Calculated properties

Q: What does r2SCAN+rVV10 give for Ti(OiPr)4 adsorbed on 4H-SiC(0001), with one H on each top Si atom (intact molecule, surface coverage 0.64 nm^-2)?
A: The minimum nonbonded Ti(ads)···H(surf) distance is 3.38 Å and the largest change in Ti–O bond distance upon adsorption is -0.010 Å.

Task: estimate the r2SCAN+rVV10 result for Si0.5Ge0.5(100)-(2×1) with H-capped dimers (one H per dimer atom) and adsorbed TiBr4 (intact molecule, surface coverage 0.82 nm^-2) (remark: one random arrangement of the alloy).
Answer: minimum nonbonded Ti(ads)···H(surf) distance 3.01 Å and largest change in Br–Ti bond distance upon adsorption 0.007 Å